Simulation summary

When lanthanum tritelluride (LaTe3) (No. 63) is calculated with vdW-DF3-opt2, the volume per atom is 31.9 A^3/atom.

We ran PET-MAD, on structures that it relaxed and DFT didn't on the (001) surface of Ca2SmNi2 (C2/m) (remark: on (001), with the saddle 1.53 eV below the gas) and found that its energy barrier for dissociating gaseous N2 on the surface from a machine learning force field (MLFF), with structures optimised by the same model is 0.00 eV.

We ran hybrid DFT (HSE06) on MgCaRb2Cl6 (No. 164) and found that its computed smallest valence-to-conduction band separation at the same k-point is 6.31 eV.

We ran r²SCAN+rVV10 on MnICl (P3m1) and found that its mass density is 4.32 g/cm^3, its signed distance to the hull of all other phases (positive above) is 51 meV/atom and its cohesive energy (E_coh) is 3.26 eV atom⁻¹.

We ran DFT (r2SCAN) on the (111) surface of fluorite-type CuAl2 (Fm-3m) and found that its workfunction is 4.43 eV.

When interstitial H in TaWSi4 (P6422) is calculated with DFT (r2SCAN), the binding energy Eb of one inserted H atom is -1.33 eV, the volume change on inserting one H atom is 2.4 Å^3 and the change in total magnetization of the cell upon insertion of one H atom is 0.00 Bohr magnetons.

When Au9Mg (No. 10) is calculated with DFT (r2SCAN), the volume per atom is 17.5 A^3/atom.

When Sn3ZrO8 (No. 3) is calculated with hybrid DFT (HSE06), the computed smallest valence-to-conduction band separation at the same k-point is 4.24 eV.